DFT results

Al3NO3 in R-3m by r2SCAN meta-GGA -> calculated density 3.74 g/cm3, decomposition energy (negative if stable) 58 meV per atom, atomization energy per atom 6.21 eV per atom; vs observed: Al3NO3 (cubic, Fd-3m): density = 3.78 g/cm³ (calculated from lattice parameter)
BiSb3Te6 in R3m by AMSET without the carriers' screening of phonons (r²SCAN's bands fitted to HSE06's, with spin-orbit coupling) -> AMSET-predicted Seebeck coefficient α at 900 K for 10¹⁹ cm⁻³ electron doping -71 μV K⁻¹, inverse electron lifetime due to polar phonons in the impurity-free crystal at 900 K 76.8 per ps, fraction of electron scattering due to polar phonons in the pure crystal at 900 K 85 %
CuMnGaSe3 (copper manganese gallium selenide) in Cc by r2SCAN meta-GGA -> net magnetization 0.0 μ_B/atom
MnFeB2 (manganese iron boride) in Amm2 by r²SCAN+DMFT at 600 K with a fixed double counting -> relative change in ρ at one-tenth of the assumed scattering rate 17 %, electronic thermal conductivity at 600 K from DMFT 14.54 W/(m·K)
Ba2MnO6Te in Fm-3m by r²SCAN+U -> calculated density 6.59 g/cm3, decomposition energy (negative if stable) -52 meV per atom
Cs2Rb4O (cesium rubidium oxide) in I4/mmm by r2SCAN meta-GGA -> minimum plasma frequency over polarization directions 1.50 eV, intermediate principal plasma energy normalized to the largest 1, solar absorptance αs (flat surface) 51 %, T_vis (daylight, 10 nm thick film) 91 %, Q_LSP (−ε′/ε″) at 633 nm 0.87, 633 nm reflectivity 45 %
Ga2CrTe4 (gallium chromium telluride) in P-3m1 by r2SCAN meta-GGA (remark: the magnetic order is undecided) -> maximum on-site magnetic moment 3.64 μB, magnetisation μ0M 0.21 T, Fermi-level spin polarization magnitude 59 %, energy change from FM to the most stable non-FM ordering 0.0 meV per magnetic atom
Li-Sr compound Li6Sr5 in Cmmm by DFT (PBEsol) -> net magnetization 0.0 μ_B/atom
MgZn2Se3 (magnesium zinc selenide) in Imm2 by r²SCAN+rVV10 -> average volume per atom 24 Å³ per atom
LuFeC2 (lutetium iron carbide) in Amm2 by r²SCAN+DMFT at 600 K with a fixed double counting, paramagnetic, with an assumed rate for phonons (remark: with mostly assumed scattering) -> DMFT-calculated specific electrical resistance at 600 K 90 uOhm cm, thermopower at 600 K from DMFT -0.3 μV K⁻¹
Sc3RuSi3 (scandium ruthenium silicide) in Pnma by isotropic Eliashberg theory in r²SCAN -> isotropic Eliashberg Tc (r2SCAN, SOC-corrected where applicable) 1.1 K
Fe3RhAs8 (iron rhodium arsenide) in P2/m by r2SCAN meta-GGA -> bulk modulus 130 GPa
As3SSc4 in Cmmm by phonons alone in r²SCAN, at 300 K -> electron MFP at 300 K (r²SCAN, incl. SOC correction if any) 13.9 nm, resistivity due to phonon scattering at 300 K, calculated with the r2SCAN functional and any correction for spin-orbit interaction 16.65 uOhm cm
Sr-Hg-Sn compound SrHgSn in P6_3mc by G₀W₀@r²SCAN -> G0W0/r2SCAN relative band narrowing at EF -3 %, width of the occupied bands in r²SCAN-based single-shot GW 6.23 eV, Fermi-level renormalisation factor Z from single-shot GW on r²SCAN 0.736
Ba6Ga2O10 in I4/m by r2SCAN meta-GGA -> average volume per atom 18 Å³ per atom
AgZn2InSe4 (silver zinc indium selenide) in Pmn2_1, gap: HSE06, wavelength: 1550, thickness: 500 by r²SCAN+rVV10 -> calculated Kane energy at the minimum direct band gap 2.69 eV